Formula; Symmetry; System; Method; Remark; Surface formation energy [J/m2]
Al2PSb(110) surface; I-42d, no. 122; film thickness 8.2 Å; hybrid DFT (HSE06); -; 0.76
VHfTaO6(100) surface; P4_2nm, no. 102; film thickness 9.5 Å; DFT (PBEsol); -; 1.20
Hf3ZrCo2(110) surface; Pmc2_1, no. 26; film thickness 3.8 Å; hybrid DFT (HSE06); doubtful: it includes the strain energy of another functional's geometry; 2.22
Y2PtSi; Amm2; (010) surface, 9.9 Å film; r²SCAN+SOC; -; 1.48
MgNi2In4(10-11) surface; R-3m, no. 166; film thickness 3.7 Å; HSE12s; doubtful: it includes the strain energy of another functional's geometry; 0.83
Ti4VN4(001) surface; I4/m, no. 87; film thickness 8.4 Å; DFT (PBEsol); -; 1.73
Rb2HgGeSe4(001) surface; I-42m, no. 121; film thickness 13.8 Å; DFT (r2SCAN); -; 0.61
Ag3In(001) surface; Pmmn, no. 59; film thickness 15.3 Å; WC; doubtful: it includes the strain energy of another functional's geometry; 0.78